Simulation summary

crystal  symmetry  case  functional  remark  result
AlTi  P-6m2, No. 187  +1.6% (11-20) biaxial strain, out-of-plane dimension fixed  DFT-PBEsol  without LO-TO splitting  highest optical phonon frequency at Γ 320 cm-1
CuO2  Fd-3m, No. 227  pressurized to 4 GPa  PBE+U  -  mean density of states in a window of roughly ±0.4 eV centred on EF 0.727 states/eV per atom; spin polarization near EF 79.99 %; largest on-site spin moment 0.482 μ_B
I-AuBr  -  [001]–[100] shear strain: +2.4%  r²SCAN+D3(BJ)  -  reciprocal of the direction-averaged inverse hole effective mass 0.473 m_0; strain energy per atom 0.044 meV atom⁻¹; tangential stress 0.020 GPa
NbBa2ScO6  P4/mmm, No. 123  +3% equibiaxial strain in (001)  DFT-PBE  doubtful  CBM effective mass 0.48 m_0
AlGaAs2  P3m1, No. 156  pressurized to 20 GPa  DFT (LDA)  -  lattice parameter a 3.730 Å; cell length c 6.183 Å; D_calc 5.496 g/cc; mean nearest-neighbour (NN) spacing 2.294 Å; ⟨dNN⟩ (As site, 4-fold coordination) 2.296 Å
SnPbO2S  P4/mmm, No. 123  -  SevenNet-0 (machine-learned potential)  -  volume 17.4 Å³ per atom
Mo2NbTi  P2/m, No. 10  -  DFT-PBEsol  without LO-TO splitting  highest optical phonon frequency at Γ 278 cm-1
AgMg2Ge  F-43m, No. 216  -  PET-OMat-S (machine-learned potential)  without LO-TO splitting  highest optical phonon frequency at Γ 233 cm-1
MnS  Cmc2_1, No. 36  -  HSE03  -  calculated energy gap 3.26 eV
YScF6  P-3m1  -  SevenNet-l3i5+D3(BJ) (machine-learned potential)  -  min. optical phonon freq. at Γ (imag. as negative) 51.76 cm-1
TaSiC2  P3m1, No. 156  -  rSCAN  -  mean density of states in a window of roughly ±0.2 eV centred on EF 0.176 states/eV per atom
Si2CGe  Pm, No. 6  -  GFN1-xTB (tight binding)  -  volume 16.7 Å³ per atom